Computed values

[r²SCAN] BaCuSn in P6₃/mmc, neutral tin vacancy, calculated in a cell of 24 atoms: mean density of states in a window of roughly ±0.4 eV centred on EF = 0.583 states/eV per atom
[MACE-MPA-0 (machine-learned potential)] NbW₅Mo₄ in P4/mmm: lowest zone-center optical phonon frequency (negative if imaginary) = 55.45 1/cm
[r²SCAN+D3(BJ)] SrAs2F8 in C2/m: volume per atom = 14.8 Å³ per atom
[r²SCAN] La₂Pt₄GeSi₃ in P-4m2, neutral platinum-on-silicon antisite defect (5-fold site), calculated in a cell of 30 atoms: mean density of states in a window of roughly ±0.4 eV centred on EF = 0.442 states/eV per atom
[r²SCAN] TaCrAlC(10-10) in P6₃mc, 7.7 Å thick (remark: doubtful: the reference from which the result counts may be unsound): surface energy = 2.56 J m⁻²
[optPBE-vdW] CoPt4Ni2Cu in P4mm, Pd substituting for Ni (site 2 of 2), 12.5% Pd: mean density of states in a window of roughly ±0.4 eV centred on EF = 1.232 states/eV per atom, spin polarization near EF = -31.21 %, total spin magnetic moment of the cell = 16.51 μB, max. atomic spin moment ms = 1.871 μB
[rVV10] Hf₂Se₃Te in Pm, atomically thin sheet, 1L: enthalpy of formation = -1.04 eV atom⁻¹
[r²SCAN+D3(BJ)] Mo₃VS₆Se₂ in P3m1, neutral sulfur vacancy (site 3 of 6), vs. pure elements, 36 atoms/cell: defect formation energy = 3.43 eV
[HSE] TiMo₂GaC₂ in P6₃/mmc, lithium substituting for gallium, 1 out of 8: mean density of states in a window of roughly ±0.4 eV centred on EF = 0.310 states/eV per atom
[GGA-PBEsol] CoNi₄Si₁₀ in C2/m, germanium substituting for silicon (site 1 of 5), 1 out of 30: mean density of states in a window of roughly ±0.4 eV centred on EF = 0.237 states/eV per atom
[GGA-PBEsol] InPbClI2 in Cmcm, sheet, 3 layers: electron affinity χ = 3.36 eV
[GGA-PBEsol] IrGe4 in Ccce, (001) surface, 5.7 Å film: vacuum work function = 4.20 eV
[r²SCAN] Mg3SSe2 in Cc: calculated largest gap near EF = 3.504 eV, calculated energy separation between the highest filled and lowest empty states = 3.504 eV
[DD-RSH-CAM] RbTlS₂O₈ in R32, tellurium substituting for sulfur, 1 out of 8: calculated largest gap near EF = 6.081 eV, calculated energy separation between the highest filled and lowest empty states = 6.081 eV
[HISS] In2GaAlTe4 in I-42m, (100) surface, 8.3 Å film: valence band maximum below the vacuum level = 5.78 eV
[r²SCAN] KMnVF6 in P312: max. atomic spin moment ms = 4.412 μB